DFT results

HSE06 ΔSCF on r2SCAN+rVV10 geometries gives a surface O atom (bonded to Ga and In, and to Sn of the adsorbate; 0.3 Å below the adsorbate-free surface's top heavy atom) beside the adsorbed product of the step O-SnBr3* + H2O → O-SnBr2(OH)* + HBr (earlier: SnBr4 binds at O-H and loses Br as HBr) on OH-terminated amorphous InGaZnO4 (6.9 OH nm⁻²) (coverage 0.86 per nm²) (remark: its lab check passed, but had no case like this; one small patch, and a learned potential made the glass; the surface is metastable, as it has a lower form; the product may have lower forms) an O 1s binding energy (referenced to the vacuum level of the adsorbate-free surface, calibrated to one measured line) of 535.28 eV and an O 1s chemical shift referenced to the substrate's own O 1s line of 0.74 eV.
RPBE//rev-vdW-DF2 predicts that dissociation of adsorbed N(CH3)3 into CH3N(CH2)CH3* and H* on Al-terminated NiAl(100) (remark: not checked against measurements) has a reaction energy at infinite separation of the adsorbed species of -0.56 eV.
r²SCAN gives an O atom (bonded to 2 In and 2 Zn; 3.42 Å from the defect) at an O vacancy holding two H (charge +2; as one H on metal and a hydroxyl; the missing O was bonded to 1 In and 2 Zn; nearest metals Zn at 1.7 Å, In at 2.1 Å, Zn at 2.5 Å, In at 3.4 Å and In at 3.5 Å) in amorphous indium-zinc oxide (2:1 In:Zn) (remark: such values missed their lab check; a learned potential made the glass; the sign means little, as η is near 1) a ¹⁷O quadrupolar coupling constant C_Q of 3.28 MHz and a quadrupole asymmetry parameter η of 0.95.
rev-vdW-DF2//r2SCAN+rVV10 gives the ligand transfer Cl* + H(Me2amd) → Me2amd* + HCl (Me2amd = N,N'-dimethylacetamidinate), which hands Me2amd to a top Hf atom (originally bonded to 4 O and 3 Cl) on Cl-terminated (-111) surface of monoclinic HfO2 with 9.2 Cl atoms per nm² (1.31 nm² cell) (remark: r2SCAN+rVV10 missed its lab check on barriers; a lower path may exist; a surface atom is also pulled from its site; includes the strain of a crowded layer; the saddle may be that of another motion) an activation energy from the adsorbed state of 2.15 eV and a ΔE_TS (relative to the separated reactants) of 1.72 eV.